Calculated properties

When electron carriers in ordered BeTe0.6Se0.4 (I-4m2) is calculated with HSE06+SOC, the maximum PF/τ at 300 K with a Seebeck coefficient of at least 100 μV/K in magnitude is 6.0 ×10¹⁰ W/(m K² s).
We ran r2SCAN+SOC on hole carriers in Sr6YAl(BO3)6 (R-3) (remark: The holes are so heavy that they may hop rather than move in bands, which the calculation assumes) and found that its maximum S²σ/τ at 300 K is 4.7 ×10¹⁰ W/(m K² s), its maximum S²σ/τ at 600 K is 5.0 ×10¹⁰ W/(m K² s) and its maximum S²σ/τ at 900 K is 4.8 ×10¹⁰ W/(m K² s).
When electron carriers in VSbO2F6 (P-1) is calculated with r2SCAN+SOC (remark: The electrons are so heavy that they may hop rather than move in bands, which the calculation assumes), the maximum S²σ/τ at 300 K is 4.1 ×10¹⁰ W/(m K² s), the maximum S²σ/τ at 600 K is 2.9 ×10¹⁰ W/(m K² s) and the maximum S²σ/τ at 900 K is 2.7 ×10¹⁰ W/(m K² s).
We ran r2SCAN+SOC on hole carriers in thorium nitride iodide (P4/nmm) and found that its maximum S²σ/τ at 300 K is 16 ×10¹⁰ W/(m K² s), its maximum S²σ/τ at 600 K is 33 ×10¹⁰ W/(m K² s) and its maximum S²σ/τ at 900 K is 48 ×10¹⁰ W/(m K² s).